First-principles data

According to rev-vdW-DF2, chlorine adatom on the (321) surface of molybdenum (remark: this method missed its lab check on binding energies) has a harmonic free energy of adsorption at 10 Pa (200 °C) of -3.70 eV, a harmonic free energy of adsorption at 10 Pa (300 °C) of -3.50 eV and a harmonic free energy of adsorption at 10 Pa (400 °C) of -3.29 eV.
At the optB88-vdW//rev-vdW-DF2 level, NH3 bound to the silicon-terminated (10-11) face of hexagonal-phase MoSi2 (remark: the same calculation in rev-vdW-DF2 missed its lab check on binding energies) shows a harmonic free energy of adsorption at 10 Pa (200 °C) of 0.29 eV, a harmonic free energy of adsorption at 10 Pa (300 °C) of 0.52 eV and a harmonic free energy of adsorption at 10 Pa (400 °C) of 0.75 eV.
According to optB88-vdW//rev-vdW-DF2, CH3CCH(ads) on Al3Sc(111) with Al/Sc termination (remark: the same calculation in rev-vdW-DF2 missed its lab check on binding energies) has a harmonic free energy of adsorption at 10 Pa (200 °C) of -0.96 eV, a harmonic free energy of adsorption at 10 Pa (300 °C) of -0.70 eV and a harmonic free energy of adsorption at 10 Pa (400 °C) of -0.44 eV.
According to r2SCAN+rVV10//rev-vdW-DF2, iodine adatom on the (0001) surface of cobalt (remark: the same calculation in rev-vdW-DF2 missed its lab check on binding energies) has a harmonic free energy of adsorption at 10 Pa (200 °C) of -2.43 eV, a harmonic free energy of adsorption at 10 Pa (300 °C) of -2.23 eV and a harmonic free energy of adsorption at 10 Pa (400 °C) of -2.02 eV.
According to RPBE//rev-vdW-DF2, PH3 adsorbed on Si-terminated IrSi(011) (axes b < a < c) (remark: the same calculation in rev-vdW-DF2 missed its lab check on binding energies) has a harmonic free energy of adsorption at 10 Pa (200 °C) of 0.60 eV, a harmonic free energy of adsorption at 10 Pa (300 °C) of 0.85 eV and a harmonic free energy of adsorption at 10 Pa (400 °C) of 1.09 eV.
At the r2SCAN+rVV10//rev-vdW-DF2 level, H2 adsorbed on Si-terminated HfSi(210) (axes b < c < a) (remark: the same calculation in rev-vdW-DF2 missed its lab check on binding energies) shows a harmonic free energy of adsorption at 10 Pa (200 °C) of 0.53 eV, a harmonic free energy of adsorption at 10 Pa (300 °C) of 0.72 eV and a harmonic free energy of adsorption at 10 Pa (400 °C) of 0.91 eV.
At the rev-vdW-DF2 level, the HCN adsorbate on (021)-oriented C49 TiSi2 terminated by its Si plane (lattice constants a < c < b) (remark: this method missed its lab check on binding energies) shows a harmonic free energy of adsorption at 10 Pa (200 °C) of -0.69 eV, a harmonic free energy of adsorption at 10 Pa (300 °C) of -0.43 eV and a harmonic free energy of adsorption at 10 Pa (400 °C) of -0.17 eV.
According to r2SCAN+rVV10//rev-vdW-DF2, AlH2(CH3CH(CH3)O) adsorbed on Al-terminated Al3Ti(110) (remark: the same calculation in rev-vdW-DF2 missed its lab check on binding energies) has a harmonic free energy of adsorption at 10 Pa (200 °C) of -1.23 eV, a harmonic free energy of adsorption at 10 Pa (300 °C) of -0.94 eV and a harmonic free energy of adsorption at 10 Pa (400 °C) of -0.66 eV.
At the r2SCAN+rVV10//rev-vdW-DF2 level, HCN(ads) on TiN(100) with N/Ti termination (remark: the same calculation in rev-vdW-DF2 missed its lab check on binding energies) shows a harmonic free energy of adsorption at 10 Pa (200 °C) of 0.30 eV, a harmonic free energy of adsorption at 10 Pa (300 °C) of 0.54 eV and a harmonic free energy of adsorption at 10 Pa (400 °C) of 0.79 eV.
According to r2SCAN+rVV10//rev-vdW-DF2, CO adsorbed on an aluminum-terminated γ-TiAl(110) slab (remark: the same calculation in rev-vdW-DF2 missed its lab check on binding energies; the slab's lower magnetic state isn't used) has a harmonic free energy of adsorption at 10 Pa (200 °C) of -0.49 eV, a harmonic free energy of adsorption at 10 Pa (300 °C) of -0.25 eV and a harmonic free energy of adsorption at 10 Pa (400 °C) of 0.00 eV.
According to optB88-vdW//rev-vdW-DF2, Al(dmap)Cl2 adsorbed on Al-terminated θ-CuAl2(001) (dmap: 1-dimethylamino-2-propoxide) (remark: the same calculation in rev-vdW-DF2 missed its lab check on binding energies) has a harmonic free energy of adsorption at 10 Pa (200 °C) of -0.56 eV, a harmonic free energy of adsorption at 10 Pa (300 °C) of -0.28 eV and a harmonic free energy of adsorption at 10 Pa (400 °C) of 0.00 eV.
At the RPBE//rev-vdW-DF2 level, O2 adsorbed on Si-terminated MnP-type RhSi(011) (axes b < a < c) (remark: the same calculation in rev-vdW-DF2 missed its lab check on binding energies) shows a harmonic free energy of adsorption at 10 Pa (200 °C) of -0.46 eV, a harmonic free energy of adsorption at 10 Pa (300 °C) of -0.22 eV and a harmonic free energy of adsorption at 10 Pa (400 °C) of 0.02 eV.